Simulation summary

interstitial H in amorphous In-Sn-Zn-O with an In:Sn:Zn atomic ratio of 3:1:2, site mean, EF set to the CBM, μ = ½E(H2) by HISS (remark: a learned potential made the glass; not checked against measurements) => energy required to form the defect in charge state +1 -0.74 eV, q = -1 formation energy (hydride-only data for q = -1) 0.95 eV
CH2 adsorbed on Mo(110) precovered with 1.1 PhMe per nm², slab area 1.75 × 10⁻¹⁴ cm² per cell by r²SCAN+rVV10//rev-vdW-DF2 (remark: the same calculation in rev-vdW-DF2 missed its lab check on clean surfaces) => formation energy with CH4(g) and H2(g) as reference states 0.19 eV
an As vacancy near the interface of Al2O3 on In0.5Ga0.5As(110), 0.6 Å into the In0.5Ga0.5As from interface 1, the upper (110) face of In0.5Ga0.5As against Al2O3, at a site bonded to 1 Al + 2 Ga + 1 In, Fermi level at the VBM of In0.5Ga0.5As, against grey As by HSE06 (remark: one site in one model; includes a wider rearrangement of the stack; not converged with the cell's size; not checked against measurements) => formation energy of the -1 charge state 1.19 eV
V_Si near the SiO2/Si0.75Ge0.25(001) interface (Si0.75Ge0.25 strain-relaxed), 1.2 Å into the Si0.75Ge0.25 from interface 1, at a site bonded to 1 Ge + 1 O + 2 Si, Fermi level at the VBM of Si0.75Ge0.25, against Si by r2SCAN (remark: one site in one model; includes a wider rearrangement of the stack; the carrier is trapped on other atoms nearby; its rebonding leaves an atom further out short of a bond; not checked against measurements) => formation energy of the +1 charge state 2.84 eV
cyclo[C(CHCH2)CHCHCHCH] ring on Ni/Si-terminated NiSi(010) with lattice constants b < a < c by r²SCAN+rVV10//rev-vdW-DF2 (remark: the same calculation in rev-vdW-DF2 missed its lab check) => formation energy with CH4(g) and H2(g) as reference states 6.22 eV
CH3CH2CH2CH2 adsorbed on the Rh (100) facet by RPBE//rev-vdW-DF2 (remark: the same calculation in rev-vdW-DF2 missed its lab check) => formation energy with CH4(g) and H2(g) as reference states 3.39 eV
COOH adsorbed on the (10-15) surface of ruthenium precovered with 0.6 p-cymene per nm², 1.69 nm² cell, cymene: p-cymene by rev-vdW-DF2 (remark: this method missed its lab check on clean surfaces; the search may have missed a lower arrangement of the layer) => formation energy referenced to gas-phase H2O, CH4 and H2 0.72 eV
SiFN(CH3)2 adsorbed on Co/Si-terminated CoSi2(110) by optB88-vdW//rev-vdW-DF2 (remark: the same calculation in rev-vdW-DF2 missed its lab check; the surface itself rearranges) => formation energy with respect to gaseous CH4, NH3, SiH4, HF and H2 -0.84 eV
an O vacancy near the interface of Al2O3 on Si(001), 6.7 Å into the amorphous Al2O3 from interface 2, the lower (001) face of Si against Al2O3, at a site bonded to 3 Al, Fermi level at the VBM of Si, against O2 molecules by r2SCAN (remark: one site in one model; a lower structure may be missing; not checked against measurements) => formation energy of the +2 charge state 5.35 eV
Hf(CpH) adsorbed on Hf/N-terminated HfN(100) by rev-vdW-DF2 (remark: this method missed its lab check; some starts fell apart, so it may be short-lived) => formation energy referenced to solid Hf and gas-phase CH4 and H2 5.49 eV
W_Ga near the a-HfO2/a-InGa3Zn2O8 interface, 0.9 Å into the amorphous InGa3Zn2O8 from interface 2, at a site bonded to 4 O, Fermi level at the VBM of amorphous InGa3Zn2O8, against bcc W and α-Ga by HSE06 (remark: one site in one model; includes a wider rearrangement of the stack; a hybrid's energy for a metal is a doubtful reference; not checked against measurements) => formation energy of the +2 charge state -4.29 eV
O vacancy near the amorphous ZrO2/amorphous Al2O3 interface, 5.2 Å from interface 1 in a-Al2O3, coordinated by 3 Al, EF at the a-ZrO2 VBM, chemical potential referenced to O2 molecules by HISS (remark: one site in one model; not checked against measurements) => formation energy of the +1 charge state 4.18 eV, formation energy of the 0 charge state 7.15 eV
vacancy on the Ga site near the interface of SiO2 on both polar surfaces of GaN, depth 6.0 Å in GaN, interface 1, Ga-polar (0001) surface of GaN facing SiO2, 4 N first neighbours, Fermi level at GaN VBM, relative to α-Ga by HISS (remark: one site in one model; not converged with the cell's size; an unsure charge correction; a hybrid's energy for a metal is a doubtful reference; not checked against measurements) => formation energy of the -2 charge state 11.94 eV, formation energy of the -3 charge state 14.56 eV
SiBrI adsorbed on tetragonal MoSi2(110) with mixed Mo/Si termination by optB88-vdW//rev-vdW-DF2 (remark: the same calculation in rev-vdW-DF2 missed its lab check; some starts fell apart, so it may be short-lived) => formation energy referenced to gas-phase HBr, SiH4, HI and H2 -3.38 eV
Al(CH3)2 adsorbed on Al-terminated θ-CuAl2(001) precovered with 6.8 I per nm², 1.46 nm² cell by rev-vdW-DF2 (remark: this method missed its lab check on clean surfaces) => formation energy referenced to solid Al and gas-phase CH4 and H2 0.45 eV
N_O near the a-Al2O3/a-InGa3Zn2O8 interface, 0.2 Å into the amorphous InGa3Zn2O8 from interface 1, at a site bonded to 1 Al + 1 Ga + 1 Zn, Fermi level at the VBM of amorphous InGa3Zn2O8, against N2 molecules and O2 molecules by HSE06 (remark: one site in one model; a nearby site is lower; a lower state of another sort isn't counted; includes a wider rearrangement of the stack; not converged with the cell's size; not checked against measurements) => formation energy of the +3 charge state -1.68 eV
BH2(ad) on an Ir(211) slab preloaded with 1.6 acac ligands per nm², 1.82 nm² cell, acac: acetylacetonate by RPBE//rev-vdW-DF2 (remark: the same calculation in rev-vdW-DF2 missed its lab check on clean surfaces; the layer rearranges into a lower form than its reference; an adsorbed state may be short-lived; the search may have missed a lower arrangement of the layer) => formation energy with BH3(g) and H2(g) as reference states -1.88 eV
La_Si near the SiO2/Si3N4 interface, 1.8 Å into the amorphous SiO2 from interface 2, at a site bonded to 1 N + 3 O, Fermi level at the VBM of amorphous Si3N4, against double hcp La and Si by r2SCAN (remark: one site in one model; not checked against measurements) => formation energy of the -1 charge state 0.90 eV
near-interfacial oxygen vacancy in the SiO2/Si(111) system, 2.4 Å from interface 1 on the amorphous SiO2 side, bonded to 2 Si atoms, EF at the valence-band top of Si, relative to molecular O2 by HISS (remark: one site in one model; its rebonding leaves an atom further out short of a bond; not checked against measurements) => formation energy of the +2 charge state 6.08 eV
cyclo[CCHCHCHCHCH] adsorbed on Ru/Si-terminated CsCl-type RuSi(110) precovered with 14.4 Si per nm², slab area 0.97 × 10⁻¹⁴ cm² per cell by rev-vdW-DF2 (remark: this method missed its lab check on clean surfaces; the surface itself rearranges) => formation energy with CH4(g) and H2(g) as reference states 6.06 eV, weakening of adsorption relative to the clean surface (positive if weaker) -0.15 eV
interstitial-type O defect near the boundary of non-crystalline HfO2 on non-crystalline SiO2, on the a-HfO2 side, 5.3 Å from interface 1, bonds: 2 O at charge +2, 3 Hf at charge -2, Fermi level at the valence band maximum of a-HfO2, chemical potential from O2 molecules by r2SCAN (remark: one site in one model; not checked against measurements) => formation energy of the +2 charge state 0.17 eV, formation energy of the +1 charge state 0.69 eV, formation energy of the -1 charge state 2.26 eV
O vacancy near the interface of HfO2/SiO2 on the (001) surface of Si, 3.6 Å into the amorphous HfO2 from interface 3, the second interface of SiO2 with HfO2, at a site bonded to 3 Hf, Fermi level at the VBM of Si, against O2 molecules by HISS (remark: one site in one model; not checked against measurements) => formation energy of the +1 charge state 6.00 eV, formation energy of the 0 charge state 6.69 eV
interstitial O in amorphous InGaZnO4 (cooled at 270 K/ps), at a site where it rests at charge 0 as a peroxide ion, with O bonded to Zn at 2.01 Å, Zn at 2.05 Å, In at 2.34 Å, and O bonded to Zn at 2.06 Å, Ga at 2.14 Å, Fermi level at the conduction band minimum, against ½O2 by HSE06 (remark: a learned potential made the glass; not checked against measurements, and a related check on crystals missed; one site in one model) => energy required to form the defect in charge state -2 -1.15 eV
interstitial hydrogen near the interfaces of a Hf0.5Zr0.5O2/SiO2 bilayer dielectric on Si(001), 0.7 Å into the amorphous SiO2 from interface 2, the first interface of SiO2 with Hf0.5Zr0.5O2, bonded to 1 O at charge +1, bonded to 1 Si at charge -1, Fermi level at the VBM of Si, against H2 molecules by r2SCAN (remark: one site in one model; includes a wider rearrangement of the stack; its depth differs with its charge; not checked against measurements) => formation energy of the -1 charge state 0.02 eV
substitutional V at the Si site near the interface between SiO2 and the polar faces of 4H-SiC, 1.3 Å into the 4H-SiC from interface 2, the C face, (000-1), of 4H-SiC against SiO2, at a site bonded to 4 C, Fermi level at the VBM of 4H-SiC, against bcc V and Si by r2SCAN (remark: one site in one model; includes a wider rearrangement of the stack; not converged with the cell's size; not checked against measurements) => formation energy of the -2 charge state 6.67 eV, formation energy of the -3 charge state 9.78 eV
CHNC on the mixed aluminum/ruthenium-terminated RuAl (110) surface by optB88-vdW//rev-vdW-DF2 (remark: the same calculation in rev-vdW-DF2 missed its lab check) => formation energy referenced to gas-phase CH4, NH3 and H2 3.32 eV
N_O near the a-SiO2/a-InGaZnO4 interface, 2.5 Å into the amorphous InGaZnO4 from interface 1, at a site bonded to 1 Ga + 1 In + 1 Zn, Fermi level at the VBM of amorphous InGaZnO4, against N2 molecules and O2 molecules by r2SCAN (remark: one site in one model; includes a wider rearrangement of the stack; not converged with the cell's size; not checked against measurements) => formation energy of the +2 charge state 2.81 eV, formation energy of the +1 charge state 4.26 eV
interstitial-type O defect near the boundary of non-crystalline HfO2 on non-crystalline In3GaZn2O8, 4.3 Å into the amorphous In3GaZn2O8 from interface 2, bonded to 1 In + 2 O at charge +2, bonded to 3 In + 1 Zn at charge -2, Fermi level at the VBM of amorphous In3GaZn2O8, against O2 molecules by HSE06 (remark: one site in one model; its depth differs with its charge; not checked against measurements) => formation energy of the +1 charge state 0.85 eV
one N atom replacing one O atom in amorphous Ga-Zn oxide (Ga:Zn atomic ratio 2:1), O site, pre-defect bonds 1.82/1.95 Å to Ga and 1.98 Å to Zn, EF = EC, vs. ½N2 and ½O2 by HISS (remark: a learned potential made the glass; not checked against measurements, and a related check on crystals missed; a single hole may be bound too weakly; one site in one model) => energy required to form the defect in charge state 0 4.39 eV
N_O near the a-Al2O3/a-In3GaZn2O8 interface, 0.1 Å into the amorphous In3GaZn2O8 from interface 1, at a site bonded to 1 Al + 1 Ga + 1 In, Fermi level at the VBM of amorphous In3GaZn2O8, against N2 molecules and O2 molecules by r2SCAN (remark: one site in one model; includes a wider rearrangement of the stack; an unsure charge correction; its depth differs with its charge; not checked against measurements) => formation energy of the +3 charge state 1.30 eV
PF/Ni2Al3(10-11) (Al-terminated) by RPBE//rev-vdW-DF2 (remark: the same calculation in rev-vdW-DF2 missed its lab check) => formation energy referenced to gas-phase HF, PH3 and H2 -1.50 eV
SiH3SiHSiH3 adsorbed on Si-terminated tetragonal WSi2(112) precovered with 18.5 W per nm², 1.24 nm² cell by rev-vdW-DF2 (remark: this method missed its lab check on clean surfaces; an adsorbate has partly split; an adsorbed state may be short-lived; the layer is metastable) => formation energy with SiH4(g) and H2(g) as reference states -5.49 eV, weakening of adsorption relative to the clean surface (positive if weaker) -4.36 eV